Calculated properties

Q: What does PBEsol on r2SCAN+rVV10 geometries give for an unsupported 8-cation-layer HfO2 (112) slab cleaved from the tetragonal P42/nmc phase (3 adsorbed HF per face per 36 Å² surface unit cell, indices based on a 3.6 × 3.6 × 5.2 Å unit cell) (remark: not checked against measurements; it may have no barrier to the lower form; only metastable)?
A: The E_surf (mean of both faces, relative to the crystal and free HF at 0 K) is -0.96 J/m^2, the formation energy relative to monoclinic P21/c bulk and gas-phase HF at 0 K is -136.8 meV per cation and the energy of adsorption on the initially bare film, per HF (negative when energetically favoured) is -2.013 eV.

Q: What does r2SCAN+rVV10 give for a free-standing (100) film of 6 cation layers cut from rutile (P42/mnm) TiO2 (in-plane lattice relaxed, with areas as cut, bare) (remark: not checked against measurements)?
A: The E_surf (mean of both faces) is 1.14 J/m^2 and the unsigned vacuum potential jump ΔV_vac between opposite faces is 0.01 eV.

Task: estimate the r2SCAN+rVV10 result for a free-standing Hf0.5Zr0.5O2 slab (parent phase: monoclinic P21/c, orientation: (001), cation layers: 6) (Hf and Zr ordered in alternating planes, 1 × (O → NH) per face per 27 Å² surface cell) (remark: not checked against measurements).
Answer: E_surf (mean of both faces, relative to the crystal and free NH3 and H2O at 0 K) 2.58 J/m^2, formation energy relative to bulk monoclinic P21/c and gas-phase NH3 and H2O at 0 K 713.1 meV per cation, ΔE_bulk of the parent phase relative to the m-phase (P21/c) 0.4 meV per cation and surface functionalization energy per O replaced by NH (from the bare film, reactant NH3, byproduct H2O, negative if downhill) 1.081 eV

Task: estimate the LDA on r2SCAN+rVV10 geometries result for a free-standing (111) slab of polar orthorhombic (Pca21) ZrO2 with 5 cation layers (polar axis [001], adsorbed species: NH2⁻ (positive face) and H⁺ (negative face), 1 each per 46 Å²) (remark: not checked against measurements).
Answer: E_surf (mean of both faces, relative to the crystal and free NH3 at 0 K) 1.17 J/m^2, formation energy relative to monoclinic P21/c bulk and gas-phase NH3 at 0 K 374.1 meV per cation, ΔE_bulk of the parent phase relative to the m-phase (P21/c) 40.1 meV per cation and NH3 adsorption energy per pair of charges placed on the faces, relative to the clean slab (negative if exothermic) -2.081 eV

Q: What does r2SCAN+rVV10//rev-vdW-DF2 give for copper dialuminide (101) (I4/mcm) (outer planes as cut: Al/Al/Cu/Al at depths of 0.0/1.2/1.5/1.9 Å, axes: 6.0 × 6.0 × 4.9 Å) (remark: not checked against measurements; in this method the crystal is unstable against its neighbouring phases)?
A: The E_surf (at mid-range chemical potentials) is 1.29 J/m^2.

Task: estimate the LDA on r2SCAN+rVV10 geometries result for an unsupported orthorhombic SnO2(100) film (α-PbO2 type, Pbcn, 4 cation layers) (hkl relative to a 4.7 Å × 5.7 Å × 5.2 Å cell, unpassivated) (remark: not checked against measurements).
Answer: E_surf (mean of both faces) 1.94 J/m^2, total energy minus that of the bulk rutile (P42/mnm) phase 944.7 meV per cation, excess energy of the underlying bulk polymorph over bulk rutile (P42/mnm) 36.8 meV per cation and unsigned vacuum potential jump ΔV_vac between opposite faces 0.00 eV

Q: What does PBEsol on r2SCAN+rVV10 geometries give for an isolated Al2O3(001) slab of 5 cation layers built from the θ phase (C2/m) (hkl relative to a 11.8 Å × 2.9 Å × 5.6 Å cell, unpassivated) (remark: not checked against measurements)?
A: The E_surf (mean of both faces) is 2.03 J/m^2, the energy relative to the bulk α (corundum, R-3c) phase is 527.5 meV per cation, the energy of the crystal that it was cut from relative to the bulk α (corundum, R-3c) phase is 94.7 meV per cation and the unsigned vacuum potential jump ΔV_vac between opposite faces is 0.32 eV.

Task: estimate the RPBE//rev-vdW-DF2 result for the (211) surface of Al3Ta (I4/mmm) (outer planes as cut: Al/Al/Al/Ta at depths of 0.0/0.4/0.8/1.3 Å, axes: 3.8 × 3.8 × 8.6 Å) (remark: not checked against measurements).
Answer: E_surf (at mid-range chemical potentials) 1.53 J/m^2

Task: estimate the r2SCAN+rVV10 result for an isolated GaN(11-20) slab of 11 cation planes built from the P6_3mc wurtzite phase (no adsorbates) (remark: not checked against measurements).
Answer: E_surf (mean of both faces) 2.19 J/m^2, energy relative to bulk wurtzite (P63mc) 355.9 meV per cation and unsigned vacuum potential jump ΔV_vac between opposite faces 0.00 eV